Calculated properties

| formula | symmetry | system | functional | remark | result |
|---|---|---|---|---|---|
| Sb₈TeSe₂ | No. 12 | - | PET-OMAD-S (machine-learned potential) | doubtful: it includes the strain energy of another functional's geometry | E_mix (ref. Sb₈Te₃ and Sb₈Se₃, both R3̄m) 6.226 meV/atom |
| PtTe | R-3m | Ta substituting for Pt, 1 in 14 | r2SCAN+rVV10 | - | a 3.978 Å; c 20.30 Å; doped-site bond distance d_avg, averaged over the 6 nearest neighbours 2.692 Å; per-atom volume change ΔV/V0 1.122 % |
| WTiO₄ | No. 4 | neutral Ti vacancy (V_Ti), 24-site supercell | HSE06 | - | calculated largest spacing between adjacent energy levels near the Fermi level 2.780 eV; calculated E_gap (HOMO-LUMO) 0.000 eV |
| Sc₃Ir₂Co | No. 65 | (0 1 0) slab, 20.1-Å-thick slab | PBEsol | - | near-Fermi-level density of states (DOS, window half-width ≈ 0.2 eV) 0.569 states/eV per atom; spin polarisation of the electronic states near the Fermi level -0.58 %; largest on-site spin moment 0.424 Bohr magnetons |